Calculated properties

Crystal	System	Theory	Remark	Result
Rh-segregated Cu(111)/Ru(0001) coincidence interface	substitutional solute, most open Cu site, 0.72 nm² of interface per solute atom, 13:12 commensurate surface cells, in-plane rotation 16.1°, ruthenium strained -2.7% and -2.7%	r²SCAN	not checked against measurements; an idealized interface, with no sites tried inside the Ru	E_seg relative to a substitutional site in bulk Cu (negative if bound) -0.02 eV
Cu (fcc) sigma-7 (321)[-111] symmetric tilt grain boundary with P solute	solute concentration at the boundary of 1 atom/0.96 nm²	r²SCAN	this method missed its lab check	lowest segregation energy, referenced to a substitutional site in bulk Cu (negative values favour segregation) -0.90 eV
Na at the Cu(111)/β-Si3N4(0001) coincidence interface	on the most loosely packed Cu site, 0.50 nm²/solute, 9:1 matched surface cells, rotated 0°, Si3N4 strained by -0.3%/-0.3%	r²SCAN	not checked against measurements; an idealized interface, with no sites tried inside the Si3N4; the solute relaxes over 1 Å off that site	E_seg relative to a substitutional site in bulk Cu (negative if bound) -1.28 eV
Nb at the Cu(111)/TiN(111) coincidence interface with Ti-terminated TiN	area per solute 0.66 nm², supercell with 4:3 surface cells, rotation angle 30°, in-plane strains in TiN of -2.4% and -2.4%	GGA-PBEsol	not checked against measurements; an idealized interface, with no sites tried inside the TiN	lowest segregation energy, referenced to a substitutional site in bulk Cu (negative values favour segregation) -0.54 eV
Mo at the Cu(111)/TaN(0001) coincidence interface with Ta-terminated WC-type TaN	solute at an Cu site, 1.1 Å from the interface plane, 0.66 nm² of interface per solute atom, matching 4:3 surface unit cells, rotated 30°, TaN at -0.6% and -0.6% strain	r²SCAN	not checked against measurements; an idealized interface, with no sites tried inside the TaN	E_seg relative to a substitutional site in bulk Cu (negative if bound) -0.68 eV
Ga at the coincidence interface of Cu(111) with bcc Ta(110)	substituting on the most compressed Cu site, one solute atom per 0.78 nm², matched at 14:10 surface cells, rotated by 10.2°, Ta strained by 3.1% and -2.7%	r²SCAN	not checked against measurements; an idealized interface, with no sites tried inside the Ta	E_seg relative to a substitutional site in bulk Cu (negative if bound) 0.04 eV
germanium at the coincidence interface joining Cu(111) to a graphene bilayer	area per solute 0.66 nm², commensurate at 12:13 surface cells, twist angle of 16.1°, in-plane strains of -1.5% and -1.5% in the graphene	rev-vdW-DF2	not checked against measurements; an idealized interface, with no sites tried inside the graphene	lowest segregation energy, referenced to a substitutional site in bulk Cu (negative values favour segregation) -0.64 eV
Ru at the coincidence interface of Cu(111) with W(110)	substituting for Cu 3.1 Å from the interface plane, one solute atom per 1.11 nm², matched at 10:8 surface cells, rotated by 5.3°, W strained by -0.3% and -2.3%	r²SCAN	not checked against measurements; an idealized interface, with no sites tried inside the W	E_seg relative to a substitutional site in bulk Cu (negative if bound) 0.01 eV